Computed values

* Na$_{2}$Ba$_{2}$Au$_{12}$Ga$_{3}$ (C2/m, no. 12): r2SCAN density 12.41 g/cm³, cohesive energy 3.34 eV/atom, states at Fermi level 0.35 per eV per atom